When oxygen incorporated on the carbon sublattice (OC) in 4H-silicon carbide (4H phase, O displaced from the C h site on relaxation, 1×10²⁰ neutral defects per cm³, isotropic average) is calculated with PBEsol (partly with r2SCAN force constants) + T-matrix and Boltzmann transport (remark: the same calculation in r2SCAN missed its lab check; from a small supercell, whose images affect the defect strongly), the κ<sub>L</sub> reduction at 300 K is 63 % and the increase in inverse thermal conductivity at 300 K is 4.0 m K/kW.